First-principles data

| Crystal | Space group | Case | Theory | Remark | Result |
|---|---|---|---|---|---|
| an extra Au atom in amorphous Si2N2O | - | Fermi level at mid-gap | r²SCAN | not checked against measurements; a learned potential made the glass; no lower charge was tried | most stable charge state -1 e |
| hydroxylated m-HfO2(001) at a bridging OH coverage of 7.6 nm⁻² | - | N atom (in C6H16HfN2; bonded to 2 C and Hf, and to Hf of the surface) of the adsorbed product of the step O-H* + O-Hf(NEtMe)3* → (O)2Hf(NEtMe)2* + HNEtMe (earlier: Hf(NEtMe)4 binds at O-H and loses NEtMe as HNEtMe), adsorption density 0.95 nm⁻² | HSE06 ΔSCF on r2SCAN+rVV10 geometries | not checked against measurements; the product may have lower forms | EB(N 1s) − EB(N 1s of N bonded to 2 C and one Hf in gaseous TEMAH) 0.16 eV |
| amorphous In-Zn oxide (In:Zn = 1:5) | - | In atom (bonded to 6 O; 3.66 Å from the defect) at interstitial H (charge -1; as a hydroxyl; nearest metals Zn at 2.3 Å, Zn at 2.3 Å, Zn at 2.6 Å, In at 2.6 Å and In at 2.6 Å) | HSE06 on r2SCAN geometries | such values missed their lab check, which had only other elements; a learned potential made the glass; metals trap two of the electrons, and in HSE06 such forms are almost never as stable as charge +1 | C_Q(¹¹⁵In) -315 MHz |
| Cu (copper) | Fm-3m | decohesion at a (100) layer of interstitial oxygen atoms, O areal density 3.92 nm⁻², i.e. 1 per 4 in-plane primitive cells, uncharged cell, interlayer spacing 1.79 Å at the cut | PBEsol on rescaled r2SCAN geometries | not checked against measurements | E_seg per O atom (bulk → relaxed cleavage surface, negative values weaken cohesion) -2.49 eV; relative change in relaxed cleavage energy compared with the pristine crystal -43.1 %; relaxed W_sep (total for the two surfaces) 2.07 J/m^2 |
| silicon-I | - | interstitial nitrogen neighboring substitutional germanium, total spin moment of 1 μB in the 0 charge state and 0 μB in the -1 charge state, with a metastable structure in the -1 charge state | DD-r2SCAN | - | offset ΔQ of the potential energy curve minima for charge states 0 and -1 2.43 amu^½ Å; peak atomic displacement for the 0/-1 charge-state pair 0.29 Å |
| Mo(110) clean surface | - | reaction Mo(CO)6 → Mo(CO)5* + CO* (dissociative adsorption), surface cell area 1.12 nm² | rev-vdW-DF2//r2SCAN+rVV10 | r2SCAN+rVV10 missed its lab check on barriers; a higher saddle may lie on the way; the saddle covers only a later part of the step; the saddle covers only part of the step | reverse barrier 0.37 eV |
| zinc-blende gallium(III) arsenide | - | arsenic vacancy defect neighboring a silicon-for-arsenic substitution, charge -1, spin 1/2, about C1 symmetry, nucleus: Ga with 4 As at 2.44 to 2.46 Å, 4.12 Å from the atom with the most spin | DD-PBE0 on HSE06 geometries | this charge is never the stable one; the isotropic part lacks core polarization | A_iso(⁶⁹Ga) 151 MHz; ⁶⁹Ga anisotropic hyperfine parameter b (A∥ = a + 2b) 5.64 MHz |
| Lu_Al at the 180° domain wall parallel to (10-10) in hexagonal wurtzite AlN | - | zigzag inversion domain wall IDB*, defect charge 0, one defect in every 185 Å² of wall plane, wall held planar throughout its motion | HSE06 on r2SCAN+rVV10 geometries | not checked against measurements | ΔE‡ of the domain-wall step through the defect, easier direction 5.896 eV; ΔE‡ of the domain-wall step through the defect, harder direction 6.034 eV; overall barrier to wall passage through the defect, lower-barrier direction 6.011 eV; highest overall energy barrier for domain-wall motion past the defect in the harder direction 6.034 eV; ΔE‡ for motion of the undefected domain wall, same area of wall 5.947 eV |
| sphalerite-structure AlN:(Zn,Ge) with 25 at.% Zn and 25 at.% Ge relative to all cations | - | unstressed, disorder represented by a single Al24Zn12Ge12N48 quasirandom cell | r2SCAN+rVV10 | - | effective coordination number around N 3.8; mean bond distance of N to its bonded neighbours 1.904 Å |
| Si (Fd-3m) with N on 0.463% of the Si sites (2.3×10²⁰ cm⁻³) | - | periodic array of neutral dopants, at the undoped r2SCAN lattice, site symmetry 3m, no spin-orbit coupling | r²SCAN | not checked against measurements; another form is close in energy, and other methods may prefer it | CB group velocity divided by that of the pristine host, corrected for supercell folding and taken at the level one electron per impurity atom would reach 0.99; Bloch character of the unfolded conduction band at the filling level for one electron per dopant atom 86 %; nitrogen admixture in the conduction band at the level reached if each dopant gave one electron 0.4 %; wavefunction weight of the undoped conduction band on the replaced atom, at the nominal Fermi level for one electron per impurity atom 0.5 % |
| ordered Hf0.5Zr0.5O2 | Pc | yttrium-for-hafnium substitution neighboring a lanthanum-for-hafnium substitution, polar orthorhombic phase, Hf and Zr in alternate (001) planes, charge -1, spin 1/2, about C1 symmetry, nucleus: Y with 8 O at 2.15 to 2.94 Å, part of the defect, 2.22 Å from the atom with the most spin | PBEsol on HSE06 geometries | this charge is never the stable one; the isotropic part lacks core polarization | A_iso(⁸⁹Y) 5.12 MHz; ⁸⁹Y uniaxial hyperfine constant (A∥ − a_iso)/2 -0.54 MHz |
| Si2Cl6/Si-terminated TaSi2(10-12) with an I precoverage of 5.2 nm⁻² | - | 1.53 nm² surface supercell | r2SCAN+rVV10//rev-vdW-DF2 | the same calculation in rev-vdW-DF2 missed its lab check on clean surfaces | adsorption energy, with more negative values meaning stronger binding -0.60 eV; ΔE_ads relative to the clean surface (positive = weaker adsorption) -0.06 eV |